First-principles data

[r2SCAN meta-GGA] Mg2AlSi (space group P2_1/m): Im ε_inter at ħω = 3 eV = 24, Im ε_inter at ħω = 5 eV = 4.0
[r2SCAN meta-GGA] BaSr2Ga4 (space group Immm): Im ε_inter at ħω = 3 eV = 10, Im ε_inter at ħω = 5 eV = 5.6
[r2SCAN meta-GGA] LaMgRu (space group P-62m): Im ε_inter at ħω = 3 eV = 13, Im ε_inter at ħω = 5 eV = 6.8
[r2SCAN meta-GGA] PuIn3 (space group Pm-3m): Im ε_inter at ħω = 0.5 eV = 78, Im ε_inter at ħω = 0.75 eV = 70, Im ε_inter at ħω = 1 eV = 56, Im ε_inter at ħω = 1.25 eV = 50, Im ε_inter at ħω = 1.5 eV = 44, Im ε_inter at ħω = 2 eV = 29
[r2SCAN meta-GGA] La2Rh2Sb (space group P4/mbm): Im ε_inter at ħω = 0.5 eV = 51, Im ε_inter at ħω = 0.75 eV = 40, Im ε_inter at ħω = 1 eV = 25, Im ε_inter at ħω = 1.25 eV = 22, Im ε_inter at ħω = 1.5 eV = 26, Im ε_inter at ħω = 2 eV = 20
[r2SCAN meta-GGA] Hf2PtP (space group P2_1/m): Im ε_inter at ħω = 0.5 eV = 33, Im ε_inter at ħω = 0.75 eV = 39, Im ε_inter at ħω = 1 eV = 31, Im ε_inter at ħω = 1.25 eV = 29, Im ε_inter at ħω = 1.5 eV = 21, Im ε_inter at ħω = 2 eV = 14
[r2SCAN meta-GGA] CaPd4Sn12 (space group Im-3): Im ε_inter at ħω = 0.5 eV = 135, Im ε_inter at ħω = 0.75 eV = 89, Im ε_inter at ħω = 1 eV = 56, Im ε_inter at ħω = 1.25 eV = 46, Im ε_inter at ħω = 1.5 eV = 30, Im ε_inter at ħω = 2 eV = 29
[r2SCAN meta-GGA] Hf2V3Ni (space group R-3m): Im ε_inter at ħω = 3 eV = 16, Im ε_inter at ħω = 5 eV = 8.8
[r2SCAN meta-GGA] Ag5Al4 (space group I4/mmm): Im ε_inter at ħω = 3 eV = 11, Im ε_inter at ħω = 5 eV = 3.2
[r2SCAN meta-GGA] Y2PdGa (space group P2_1/m): Im ε_inter at ħω = 0.5 eV = 46, Im ε_inter at ħω = 0.75 eV = 51, Im ε_inter at ħω = 1 eV = 46, Im ε_inter at ħω = 1.25 eV = 31, Im ε_inter at ħω = 1.5 eV = 24, Im ε_inter at ħω = 2 eV = 13
[r2SCAN meta-GGA] La6Ag2Zn (space group P-3m1): Im ε_inter at ħω = 3 eV = 8.3, Im ε_inter at ħω = 5 eV = 4.7
[r2SCAN meta-GGA] La3Pt3Ga8 (space group C2/m): Im ε_inter at ħω = 3 eV = 14, Im ε_inter at ħω = 5 eV = 9.1
[r2SCAN meta-GGA] Mg6Rh5Ag (space group Cmmm): Im ε_inter at ħω = 0.5 eV = 58, Im ε_inter at ħω = 0.75 eV = 32, Im ε_inter at ħω = 1 eV = 22, Im ε_inter at ħω = 1.25 eV = 20, Im ε_inter at ħω = 1.5 eV = 20, Im ε_inter at ħω = 2 eV = 16
[r2SCAN meta-GGA] Pd5CuAg4 (space group P4/mmm): Im ε_inter at ħω = 0.5 eV = 11, Im ε_inter at ħω = 0.75 eV = 14, Im ε_inter at ħω = 1 eV = 19, Im ε_inter at ħω = 1.25 eV = 18, Im ε_inter at ħω = 1.5 eV = 17, Im ε_inter at ħω = 2 eV = 14
[r2SCAN meta-GGA] CaLa2Zn8 (space group Immm): Im ε_inter at ħω = 0.5 eV = 105, Im ε_inter at ħω = 0.75 eV = 66, Im ε_inter at ħω = 1 eV = 44, Im ε_inter at ħω = 1.25 eV = 27, Im ε_inter at ħω = 1.5 eV = 24, Im ε_inter at ħω = 2 eV = 17
[r2SCAN meta-GGA] In7GaSn4 (space group C2/m): Im ε_inter at ħω = 0.5 eV = 184, Im ε_inter at ħω = 0.75 eV = 112, Im ε_inter at ħω = 1 eV = 70, Im ε_inter at ħω = 1.25 eV = 48, Im ε_inter at ħω = 1.5 eV = 34, Im ε_inter at ħω = 2 eV = 21
[r2SCAN+rVV10] Ba2NiRh (space group R3m): Im ε_inter at ħω = 3 eV = 11, Im ε_inter at ħω = 5 eV = 3.7
[r2SCAN meta-GGA] TlCuSn2S4 (space group Cmcm): Im ε_inter at ħω = 3 eV = 9.5, Im ε_inter at ħω = 5 eV = 10
[r2SCAN+rVV10] Y5GeSe5 (space group C2/m): Im ε_inter at ħω = 3 eV = 4.2, Im ε_inter at ħω = 5 eV = 6.8
[r2SCAN meta-GGA] Ag4Al3 (space group C2/m): Im ε_inter at ħω = 3 eV = 10, Im ε_inter at ħω = 5 eV = 3.5
[r2SCAN meta-GGA] La2YMg3Ir2Pt (space group Amm2): Im ε_inter at ħω = 3 eV = 13, Im ε_inter at ħω = 5 eV = 7.4
[r2SCAN+rVV10] La4Ag3Sb8 (space group I-42m): Im ε_inter at ħω = 3 eV = 15, Im ε_inter at ħω = 5 eV = 7.5
[r2SCAN meta-GGA] Mg8AuZn2 (space group Immm): Im ε_inter at ħω = 0.5 eV = 91, Im ε_inter at ħω = 0.75 eV = 42, Im ε_inter at ħω = 1 eV = 19, Im ε_inter at ħω = 1.25 eV = 21, Im ε_inter at ħω = 1.5 eV = 49, Im ε_inter at ħω = 2 eV = 30
[r2SCAN+U] SrAmHfTiO6 (space group F-43m): Im ε_inter at ħω = 3 eV = 1.0, Im ε_inter at ħω = 5 eV = 5.0
[r2SCAN meta-GGA] Y2Mg3Ag4 (space group P-3m1): Im ε_inter at ħω = 0.5 eV = 89, Im ε_inter at ħω = 0.75 eV = 43, Im ε_inter at ħω = 1 eV = 33, Im ε_inter at ħω = 1.25 eV = 23, Im ε_inter at ħω = 1.5 eV = 15, Im ε_inter at ħω = 2 eV = 9.1
[r2SCAN meta-GGA] CuAg2Au9 (space group P4/mmm): Im ε_inter at ħω = 0.5 eV = 57, Im ε_inter at ħω = 0.75 eV = 15, Im ε_inter at ħω = 1 eV = 6.1, Im ε_inter at ħω = 1.25 eV = 3.3, Im ε_inter at ħω = 1.5 eV = 1.9, Im ε_inter at ħω = 2 eV = 2.2
[r2SCAN meta-GGA] ZrPtSi3 (space group P2/m): Im ε_inter at ħω = 0.5 eV = 61, Im ε_inter at ħω = 0.75 eV = 54, Im ε_inter at ħω = 1 eV = 34, Im ε_inter at ħω = 1.25 eV = 26, Im ε_inter at ħω = 1.5 eV = 22, Im ε_inter at ħω = 2 eV = 21
[r2SCAN meta-GGA] CuAu6Sn (space group C2/m): Im ε_inter at ħω = 0.5 eV = 139, Im ε_inter at ħω = 0.75 eV = 80, Im ε_inter at ħω = 1 eV = 52, Im ε_inter at ħω = 1.25 eV = 30, Im ε_inter at ħω = 1.5 eV = 20, Im ε_inter at ħω = 2 eV = 11
[r2SCAN meta-GGA] ScAgAuAl (space group F-43m): Im ε_inter at ħω = 3 eV = 11, Im ε_inter at ħω = 5 eV = 6.8
[r2SCAN meta-GGA] NiRh4Ga3 (space group R-3m): Im ε_inter at ħω = 0.5 eV = 41, Im ε_inter at ħω = 0.75 eV = 29, Im ε_inter at ħω = 1 eV = 26, Im ε_inter at ħω = 1.25 eV = 26, Im ε_inter at ħω = 1.5 eV = 30, Im ε_inter at ħω = 2 eV = 23
[r2SCAN meta-GGA] IrCuIn4 (space group P4/mmm): Im ε_inter at ħω = 3 eV = 15, Im ε_inter at ħω = 5 eV = 5.3
[r2SCAN meta-GGA] LaY2InN (space group P4/mmm): Im ε_inter at ħω = 3 eV = 9.2, Im ε_inter at ħω = 5 eV = 7.2